DFT results

LaMg₃Zn₃ [P6₃/m, #176] by r²SCAN (remark: metallic, and in good metals electrons carry most of the heat) → bulk over shear modulus 5.32, longitudinal sound speed 3.54 km/s, transverse sound speed 1.37 km/s, mean sound speed 1.56 km/s, Debye temperature 167 K, minimum lattice thermal conductivity 0.45 W/(m K)
VS2 [R-3m] by r2SCAN+rVV10 → reflectance (450 nm) 30 %, reflectance (550 nm) 42 %, reflectance (633 nm) 47 %, reflectance (650 nm) 45 %
Fe₂Ti₃W(PO₄)₆ [P1, #1] by r2SCAN+U shifted to the HSE06 gap → refractive index at 589 nm (at 35° from c) 1.75, refractive index at 589 nm (at 57° from a) 1.87, refractive index at 589 nm (at 54° from b) 1.89
Ga₁₂Al₆Sn [R3̄m, #166], 119Sn Mössbauer spectrum by r²SCAN → isomer shift against CaSnO3 or SnO2 (Sn) 2.23 mm/s, quadrupole splitting (Sn) 0.03 mm/s
C6H9KO8 [P21] by r2SCAN+rVV10 → bulk over shear modulus 3.07, longitudinal sound speed 4.84 km/s, transverse sound speed 2.31 km/s, mean sound speed 2.60 km/s, Debye temperature 375 K, minimum lattice thermal conductivity 1.2 W/(m K)
Mn3Si4 [I4/mmm] by r²SCAN → mean Bader charge (Mn) -0.19 e, mean Bader charge (Si) 0.14 e
Ca₂InNbO₆ [P2₁/c, #14] by r²SCAN → mean Bader charge (Ca) 1.61 e, mean Bader charge (In) 1.98 e, mean Bader charge (Nb) 2.86 e, mean Bader charge (O) -1.34 e
Na₂TiGeO₅ [P4/nmm, #129] by r2SCAN shifted to the HSE06 gap → refractive index at 589 nm (across c) 1.77, refractive index at 589 nm (along c) 1.81
Hf2MnIr [P4/mmm] by r²SCAN → volume 16.4 Å³/atom
Ca₂ScZrO₆ [P2₁/c, #14] by HSE06 → calculated gap of one spin 6.41 eV
SrCu3Pd4O12 [Im-3] by r2SCAN+U → electrons per atom (filled shells, Cu 3d) 9.2, band centre from the Fermi level (filled shells, Cu 3d) -3.65 eV, electrons per atom (filled shells, Pd 4d) 7.9, band centre from the Fermi level (filled shells, Pd 4d) -4.15 eV, electrons per atom (filled shells, O 2p) 4.9, band centre from the Fermi level (filled shells, O 2p) -3.38 eV
Ag₂Mn₂GeS₆ [C2/m, #12] by r²SCAN → bulk modulus 43 GPa